Simulation summary

When the neutral point defect Tiᵢ in hafnium titanium nickel germanide (HfTiNi₂Ge₄) [P4mm] (32-site supercell) is calculated with DFT (PBEsol), the D(E) averaged from about 0.4 eV below to about 0.4 eV above EF is 0.636 states/eV per atom.
When the neutral point defect Va_B in calcium iridium boride (Ca₃Ir₂B) [C2/c] (24-site supercell) is calculated with r2SCAN meta-GGA, the D(E) averaged from about 0.4 eV below to about 0.4 eV above EF is 0.421 states/eV per atom.
When Cl substituting for S in 2H-TaS2 [P63/mmc] (1 in 16) is calculated with r2SCAN+D3(BJ) (remark: doubtful: the cells may differ in a second way, such as a distortion that only some of them made, so their differences needn't come from the stated change), the D(E) averaged from about 0.4 eV below to about 0.4 eV above EF is 0.472 states/eV per atom.
We ran r2SCAN meta-GGA on P substituting for As (4-fold site) in CaPdAs2 [P21/m] (1 in 16) and found that its D(E) averaged from about 0.4 eV below to about 0.4 eV above EF is 0.327 states/eV per atom.
When the neutral point defect Mo_N in ZrMo₃C₂N₂ [C2/m] (32-site supercell) is calculated with r2SCAN meta-GGA, the D(E) averaged from about 0.4 eV below to about 0.4 eV above EF is 0.316 states/eV per atom.
When a neutral La vacancy (next to 1 La, 12 Pt and 3 Zn) in La3Pt8Zn [Cm] (36-atom cell) is calculated with HSE06 hybrid DFT, the D(E) averaged from about 0.4 eV below to about 0.4 eV above EF is 0.393 states/eV per atom.
We ran r2SCAN meta-GGA on the point defect Na_Ag in barium silver oxide (Ba₂AgO₃) [Immm] (1 in every 5 substituted) and found that its D(E) averaged from about 0.4 eV below to about 0.4 eV above EF is 0.106 states/eV per atom.
When Ti₃Ta₄SiC₄ [P3m1] is calculated with r2SCAN meta-GGA, the D(E) averaged from about 0.4 eV below to about 0.4 eV above EF is 0.458 states/eV per atom.